Simulation summary

HSE06 (relaxed in HSE06) + transition-state theory with r2SCAN prefactors run on hydrogen interstitial (H_i) in amorphous In-Nb oxide with In:Nb = 5:1, avg. over sites (remark: a learned potential made the glass; not checked against measurements) finished: log10(k/s⁻¹) for the lowest-barrier proton transfer between O atoms at 100 °C, q = +1 = 5.3, log10(k/s⁻¹) for the lowest-barrier proton transfer between O atoms at 250 °C, q = +1 = 7.4, log10(k/s⁻¹) for the lowest-barrier proton transfer between O atoms at 400 °C, q = +1 = 8.6
HISS + transition-state theory with r2SCAN prefactors run on an O vacancy in amorphous In-Sn-Zn oxide (In:Sn:Zn = 1:1:1), mean over sites (remark: a learned potential made the glass; not checked against measurements) finished: log10(k/s⁻¹) for the lowest-barrier vacancy jump at 100 °C, q = +2 = 4.1, log10(k/s⁻¹) for the lowest-barrier vacancy jump at 250 °C, q = +2 = 6.6, log10(k/s⁻¹) for the lowest-barrier vacancy jump at 400 °C, q = +2 = 8.1
r2SCAN + transition-state theory run on an O vacancy in amorphous In-W-Zn oxide (In:W:Zn = 3:1:2), mean over sites (remark: a learned potential made the glass; not checked against measurements) finished: log10(k/s⁻¹) for the lowest-barrier vacancy jump at 100 °C, q = +2 = 5.3, log10(k/s⁻¹) for the lowest-barrier vacancy jump at 250 °C, q = +2 = 7.5, log10(k/s⁻¹) for the lowest-barrier vacancy jump at 400 °C, q = +2 = 8.8
HSE06 + transition-state theory with r2SCAN prefactors run on Cl_O in amorphous In-Ga oxide (In:Ga = 3:1), avg. over sites (remark: a learned potential made the glass; not checked against measurements; a lower hop is often missed; one hop doesn't show how mobile it is) finished: log₁₀ of the minimum-barrier Cl site-to-site hop rate (per s), charge +1, at 100 °C = -4.7, log₁₀ of the minimum-barrier Cl site-to-site hop rate (per s), charge +1, at 250 °C = 0.3, log₁₀ of the minimum-barrier Cl site-to-site hop rate (per s), charge +1, at 400 °C = 3.1